{"compound": "the gas-phase reaction Mo(thd)3 + NH3 → Mo(NH2)(thd)2 + Hthd", "system": "thd: 2,2,6,6-tetramethyl-3,5-heptanedionato", "method": "transition-state theory on PBE0-D3(BJ)//ωB97M-V", "remark": "not checked against measurements; a lower saddle may have been missed; the barrier from the reactants' complex may be much higher", "log10(k′/s⁻¹), with k′ the pseudo-first-order rate constant at 100 Pa co-reactant and 200 °C": -19.2, "log10(k′/s⁻¹), with k′ the pseudo-first-order rate constant at 100 Pa co-reactant and 300 °C": -15.7, "log10(k′/s⁻¹), with k′ the pseudo-first-order rate constant at 100 Pa co-reactant and 400 °C": -13.3}
{"compound": "gas-phase reaction TaMe5 + H2S → TaMe4(SH) + CH4", "method": "transition-state theory on PBE0-D3(BJ)", "remark": "not checked against measurements; the barrier from the reactants' complex may be much higher", "log10(k′/s⁻¹), with k′ the pseudo-first-order rate constant at 100 Pa co-reactant and 200 °C": -0.7, "log10(k′/s⁻¹), with k′ the pseudo-first-order rate constant at 100 Pa co-reactant and 300 °C": -0.3, "log10(k′/s⁻¹), with k′ the pseudo-first-order rate constant at 100 Pa co-reactant and 400 °C": 0.0}
{"compound": "the gas-phase reaction Sc(OEt)3 + H2O → Sc(OH)(OEt)2 + EtOH", "method": "transition-state theory on CCSD(T)//PBE0-D3(BJ)", "remark": "not checked against measurements; the saddle lies below the separated products; the reactants first form a complex; the barrier from the reactants' complex may be much higher", "log10(k′/s⁻¹), with k′ the pseudo-first-order rate constant at 100 Pa co-reactant and 200 °C": 6.7}